GGA-PBEsol gives GaVC2 (P3m1) (+3% uniaxial strain along [0001]) (remark: doubtful) an average DOS within approximately ±0.2 eV of the Fermi level of 0.273 states/eV per atom.